LAK on r2SCAN geometries gives an O atom (bonded to 1 Ga and 2 Zn; 2.80 Å from the defect) at an O vacancy holding two H (charge 0; as two H on metals; the missing O was bonded to 1 Ga and 3 Zn; nearest metals Ga at 1.8 Å, Zn at 2.0 Å, Zn at 2.7 Å, Zn at 2.8 Å and Zn at 3.1 Å) in amorphous oxide of Ga and Zn in the atomic ratio 1:5 (remark: such values missed their lab check; a learned potential made the glass) a C_Q(¹⁷O) of 4.22 MHz.
LAK on r2SCAN geometries gives an O atom (bonded to 2 In and 2 Zn; 3.16 Å from the defect) at interstitial H (charge -1; as H on metal; nearest metals Zn at 1.7 Å, In at 1.9 Å, Zn at 2.8 Å, Zn at 3.0 Å and Zn at 3.4 Å) in amorphous oxide of In and Zn in the atomic ratio 2:1 (remark: such values missed their lab check; a learned potential made the glass; usually not the lowest form at this charge; includes a lasting rearrangement of the glass) a C_Q(¹⁷O) of -1.89 MHz.
r²SCAN gives an O atom (bonded to 4 Zn; 1.69 Å from the defect) at an O vacancy (charge +2; the missing O was bonded to 1 In and 3 Zn; nearest metals Zn at 1.7 Å, Zn at 1.9 Å, Zn at 2.5 Å, In at 2.7 Å and Zn at 3.3 Å) in amorphous In-Zn oxide (In:Zn = 1:5) (remark: such values missed their lab check; a learned potential made the glass; includes a lasting rearrangement of the glass) a C_Q(¹⁷O) of -2.98 MHz and a quadrupolar asymmetry parameter ηQ of 0.49.
LAK on r2SCAN geometries gives an O atom (bonded to 1 In, 1 Ga and 1 Zn; 2.83 Å from the defect) (the lower in coupling of 2 such) at an O vacancy holding two H (charge 0; as two H on metals; the missing O was bonded to 3 In and 1 Ga; nearest metals Ga at 1.9 Å, In at 2.3 Å, In at 2.4 Å, In at 2.8 Å and Zn at 3.3 Å) in amorphous InGaZnO4 of low density (5.53 g/cm³) (remark: such values missed their lab check; a learned potential made the glass; includes a lasting rearrangement of the glass; the sign means little, as η is near 1) a C_Q(¹⁷O) of -4.55 MHz.
LAK on r2SCAN geometries gives an O atom (bonded to 1 In and 2 Ga; 3.96 Å from the defect) at interstitial H (charge +1; as a hydroxyl; nearest metals Ga at 2.3 Å, Ga at 2.5 Å, In at 2.7 Å, In at 2.8 Å and Ga at 3.3 Å) in amorphous oxide of In and Ga in the atomic ratio 1:1 (remark: such values missed their lab check; a learned potential made the glass; includes a lasting rearrangement of the glass) a C_Q(¹⁷O) of 4.34 MHz.
r²SCAN predicts that an O atom (of a hydroxyl; neighbours Zn at 2.06 Å (which has 4 O), In at 2.17 Å (6 O), In at 2.36 Å (4 O); H at 0.993 Å; 0.99 Å from the defect) at interstitial H (charge -1; as a hydroxyl; nearest metals In at 2.6 Å, Zn at 2.6 Å, Zn at 2.6 Å, In at 2.7 Å and In at 2.8 Å) in amorphous In-Ga-Zn oxide (In:Ga:Zn = 2:1:2) (remark: such values missed their lab check; a learned potential made the glass; it may ionize in a larger cell; metals trap two of the electrons, and in HSE06 such forms are almost never as stable as charge +1) has a C_Q(¹⁷O) of -4.60 MHz and a quadrupolar asymmetry parameter ηQ of 0.66.
HSE06 on r2SCAN geometries gives an O atom (bonded to 2 In and 2 Ga; 3.12 Å from the defect) at an O vacancy holding two H (charge +2; as one H on metal and a hydroxyl; the missing O was bonded to 2 In and 1 Ga; nearest metals Ga at 1.9 Å, In at 2.7 Å, Ga at 3.0 Å, Ga at 3.2 Å and In at 3.4 Å) in amorphous oxide of In and Ga in the atomic ratio 1:2 (remark: such values missed their lab check; a learned potential made the glass) a C_Q(¹⁷O) of 3.27 MHz.
LAK on r2SCAN geometries gives an O atom (bonded to 2 Ga at 1.84 to 1.90 Å) in Ga₂O₃ in the amorphous state (pristine, quenched model 6) (remark: such values missed their lab check; a learned potential made the glass) a C_Q(¹⁷O) of -4.48 MHz.